{"compound": "ordered W₀.₀₆₂₅Mo₁.₉₃₇₅O₃", "space_group": "R3", "method": "r²SCAN+U", "K_0 [GPa]": 196}
{"compound": "Lu₂V₂O₇ (lutetium vanadium oxide)", "space_group": "C2/m", "method": "r²SCAN+rVV10", "K_0 [GPa]": 146}
{"compound": "intermetallic Ca₃Cu₄", "space_group": "Cmcm", "method": "r2SCAN", "K_0 [GPa]": 51}
{"compound": "CoMo17N36", "space_group": "R3m", "method": "r2SCAN", "K_0 [GPa]": 338}
{"compound": "Li24Nb7MoO32", "space_group": "Cm", "method": "r2SCAN", "K_0 [GPa]": 104}
{"compound": "intermetallic Ni₃Cu₄Zn", "space_group": "C2/m", "method": "r2SCAN", "K_0 [GPa]": 179}
{"compound": "Nb₅Ge (niobium germanide)", "space_group": "Cmmm", "method": "LDA", "K_0 [GPa]": 192}
{"compound": "ScMoO₄ (scandium molybdenum oxide)", "space_group": "P1̄", "method": "r2SCAN", "K_0 [GPa]": 179}
{"compound": "thorium tetraboride", "space_group": "P4/mbm", "method": "r2SCAN", "K_0 [GPa]": 204}
{"compound": "BaSe₂S", "space_group": "P4̄2₁m", "method": "r2SCAN", "K_0 [GPa]": 33}
{"compound": "monoclinic yttrium nickelate perovskite", "method": "r²SCAN+U", "K_0 [GPa]": 191}
{"compound": "CaZrMoP₃O₁₂", "space_group": "R3c", "method": "r²SCAN+U", "K_0 [GPa]": 125}
{"compound": "intermetallic Sr₂CuSn₆", "space_group": "Amm2", "method": "r²SCAN+rVV10", "K_0 [GPa]": 47}
{"compound": "ErCoC₂ (erbium cobalt carbide)", "space_group": "Amm2", "method": "r2SCAN", "K_0 [GPa]": 188}
{"compound": "MnGa₁₄AlO₂₄ (manganese gallium aluminum oxide)", "space_group": "P1", "method": "r2SCAN", "K_0 [GPa]": 181}
{"compound": "intermetallic Ca₃Au₃In", "space_group": "Pnma", "method": "r²SCAN+rVV10", "K_0 [GPa]": 60}